Calculated properties

formula & system & functional & remark & result \\
\hline
amorphous HfO2 with 6.7 OH per nm² & inhibitor layer of pyrrole (bound by pyrrole + OH* → C4H4N* + H2O), 1.19 nm² cell & rev-vdW-DF2//r²SCAN+rVV10 & r2SCAN+rVV10 missed its lab check on layers' densities and losses; one patch of a glass that a learned potential made; the full layer is unfavourable at 200 °C and 100 Pa & reaction energy per additional molecule on increasing the coverage from 2.5 to 3.3 nm⁻² 0.48 eV; reaction energy per additional molecule on increasing the coverage from 3.3 to 4.2 nm⁻² 1.18 eV \\
clean (110) facet of W & inhibitor layer of ethanethiol (bound by EtSH → C2H5S* + ½ H2), slab cell with a surface area of 1.48 nm² & rev-vdW-DF2//r²SCAN+rVV10 & r2SCAN+rVV10 missed its lab check on layers' densities and losses; the full layer's count is a toss-up & reaction energy per additional molecule on increasing the coverage from 5.4 to 6.1 nm⁻² -1.92 eV; reaction energy per additional molecule on increasing the coverage from 6.1 to 6.7 nm⁻² -0.38 eV \\
clean Cu(111) single-crystal surface & ordered monolayer of the phosphonic acid C4H11O3P (R-PO(OH)2 → RPO3H* + ½ H2, R = butyl) & r²SCAN+rVV10 on rev-vdW-DF2 geometries & not checked against measurements; a small difference, which magnifies errors & reaction energy per additional molecule as coverage goes from 3.64 to 4.55 nm⁻² (negative if favourable) -2.0 eV; reaction energy per additional molecule as coverage goes from 4.55 to 5.21 nm⁻² (negative if favourable) -1.6 eV \\
clean (0001) facet of Ru & inhibitor layer of hexanethiol (bound by HexSH → C6H13S* + ½ H2), slab cell with a surface area of 1.57 nm² & RPBE//r²SCAN+rVV10 & r2SCAN+rVV10 missed its lab check on layers' densities and losses & reaction energy per additional molecule on increasing the coverage from 3.8 to 4.4 nm⁻² -0.07 eV; reaction energy per additional molecule on increasing the coverage from 4.4 to 5.1 nm⁻² 0.33 eV; reaction energy per additional molecule on increasing the coverage from 5.1 to 5.7 nm⁻² -0.63 eV; reaction energy per additional molecule on increasing the coverage from 5.7 to 6.3 nm⁻² 4.77 eV \\
a-SiO2 slab with 4.1 surface OH per nm² & inhibitor layer of methanesulfonic acid (bound by MeSO3H + OH* → CH3SO3* + H2O), slab cell with a surface area of 1.45 nm² & HSE06-D3(BJ)//r²SCAN+rVV10 & r2SCAN+rVV10 missed its lab check on layers' densities and losses; one patch of a glass that a learned potential made; the slab has a lower form & reaction energy per additional molecule on increasing the coverage from 0 to 0.7 nm⁻² -0.53 eV; reaction energy per additional molecule on increasing the coverage from 0.7 to 1.4 nm⁻² -0.23 eV; reaction energy per additional molecule on increasing the coverage from 1.4 to 2.1 nm⁻² -0.23 eV; reaction energy per additional molecule on increasing the coverage from 2.1 to 2.8 nm⁻² -0.13 eV; reaction energy per additional molecule on increasing the coverage from 2.8 to 3.4 nm⁻² -0.17 eV; reaction energy per additional molecule on increasing the coverage from 3.4 to 4.1 nm⁻² 0.73 eV \\
clean (110) facet of Mo & inhibitor layer of 1-octanethiol (bound by OctSH → C8H17S* + ½ H2), slab cell with a surface area of 1.54 nm² & r²SCAN+rVV10 & this method missed its lab check on layers' densities and losses & reaction energy per additional molecule on increasing the coverage from 0 to 0.7 nm⁻² -3.51 eV; reaction energy per additional molecule on increasing the coverage from 0.7 to 1.3 nm⁻² -3.53 eV; reaction energy per additional molecule on increasing the coverage from 1.3 to 2 nm⁻² -3.13 eV; reaction energy per additional molecule on increasing the coverage from 2 to 2.6 nm⁻² -2.82 eV; reaction energy per additional molecule on increasing the coverage from 2.6 to 3.3 nm⁻² -2.84 eV; reaction energy per additional molecule on increasing the coverage from 3.3 to 3.9 nm⁻² -3.47 eV \\